First-principles data

## orthorhombic TiNb2TaCo4Si4 (space group Pmm2)
r2SCAN results
remark: doubtful: it includes the strain energy of another functional's geometry
mixing energy relative to Ti3TaCo4Si4 and Nb3TaCo4Si4 in the Pmm2 structure: 34.95 meV atom⁻¹